Crystal  Symmetry  Case  Functional  Remark  Result
Rh8Pt  -  (110) film, about 11 Å thick ({100} on the underlying cubic axes), with Co for the outermost Rh  EV93  -  density of states within about 0.2 eV of the Fermi energy 1.178 states/eV per atom; spin polarization P close to the Fermi level -26.97 %; max. atomic spin moment m<sub>s</sub> 2.084 Bohr magnetons
Sc6GeSe2S3  C2/m  (010) surface, 16.8 Å film  HSE  -  WF 2.93 eV
Ge2STe  P21/m  -  SevenNet-l3i5 (machine-learned potential)  -  E<sub>form</sub> -0.14 eV/atom
GaLa<sub>3</sub>Si  P2<sub>1</sub>/m  (010) slab, 7.3 Å thick film  GGA-PBEsol  -  surface formation energy 1.03 J/m^2
ordered Si<sub>0.5</sub>Ge<sub>0.5</sub>  P6<sub>3</sub>mc  neutral vacant Ge site (site 1 of 3), Ge-rich environment, 36 atoms per supercell  LDA  doubtful: it includes the strain energy of another functional's geometry  formation enthalpy 3.27 eV
CoAg3Ti2Al2  C222  -  HSE  -  computed band gap E<sub>g</sub> 0.00 eV
AgC4N3  Ima2  -  vdW-DF-cx  -  computed widest band gap in the vicinity of the Fermi level 3.430 eV; computed energy separation between the highest filled and lowest empty states 3.430 eV
HgCd<sub>2</sub>Mg<sub>3</sub>S<sub>6</sub>  P3m1  Ga dopant on a Hg site, sublattice concentration 1/4  PET-OMat-S (machine-learned potential)  -  substitution energy -0.83 eV
SiP  R-3m  2D slab, number of layers: 1  vdW-DF2  -  IP 6.02 eV
CaBaAsF  P4/nmm  -  TASK  -  computed band gap E<sub>g</sub> 2.51 eV
InAgS<sub>2</sub>  R3m  neutral vacant In site, supercell of 28 atoms  r²SCAN  -  mean radial displacement of the defect's first coordination shell (positive outward) -0.078 angstrom; largest atomic shift in the host crystal 0.799 angstrom
Cu<sub>2</sub>NiPd  R-3m  (10-10) slab, 5.2 Å thick film  r²SCAN  doubtful  WF 4.65 eV
FeVTa<sub>2</sub>  P4/mmm  (110) slab, 4.3 Å thick film  HSE  doubtful  WF 4.49 eV
RbKCl<sub>4</sub>F<sub>2</sub>  P4/mmm  -  GGA-PBEsol  -  atomic volume 25.4 Å³/atom
alpha-KTe  -  Sr dopant on a K site (site 1 of 2), sublattice concentration 1/18  LDA  doubtful: it includes the strain energy of another functional's geometry  substitution energy -2.28 eV
FeCdC<sub>2</sub>O<sub>6</sub>  R-3  B dopant on a C site, sublattice concentration 1/8  rSCAN  -  total magnetic moment per cell 17 Bohr magnetons; max. atomic spin moment m<sub>s</sub> 3.876 Bohr magnetons
Ir5Ge7  I4mm  Ru substituting for Ir (5-fold site), 1 in 15  LDA  doubtful: it includes the strain energy of another functional's geometry  substitution energy 0.32 eV
PtTeSe<sub>4</sub>  -  2D slab  HSE  -  computed widest band gap in the vicinity of the Fermi level 1.066 eV; computed energy separation between the highest filled and lowest empty states 1.066 eV
InSb3SeTe5  R3m  neutral Se-on-Sb antisite (site 3 of 3), 40-atom cell  rev-vdW-DF2  doubtful  density of states within about 0.4 eV of the Fermi energy 0.230 states/eV per atom
Ni<sub>5</sub>PtMn<sub>2</sub>  Pbam  -  SOGGA  -  density of states within about 0.4 eV of the Fermi energy 1.139 states/eV per atom; spin polarization P close to the Fermi level 10.41 %; max. atomic spin moment m<sub>s</sub> 3.268 Bohr magnetons
ordered InP<sub>0.4</sub>As<sub>0.6</sub>  I-4m2  (100) slab, 4.2 Å thick film  GGA-PBEsol  -  IP 5.14 eV
AlAg<sub>5</sub>  Cmmm  neutral vacant Ag site (site 2 of 3), Ag-rich environment, 36 atoms per supercell  MACE-MPA-0 (machine-learned potential)  -  formation enthalpy 0.76 eV
Au4Sn3Sb  Pmm2  -  MS0  -  density of states within about 0.4 eV of the Fermi energy 0.420 states/eV per atom
monoclinic BaCO<sub>3</sub>  -  neutral vacant C site, supercell of 40 atoms  PBE0  -  computed widest band gap in the vicinity of the Fermi level 5.488 eV; computed energy separation between the highest filled and lowest empty states 5.488 eV